Simulation summary

compound  symmetry  method  atomic volume [Å^3/atom]
elpasolite Cs₂NaCeCl₆  -  r²SCAN+U  32.9
Bi₂InS₄  #55  r²SCAN+rVV10  24.1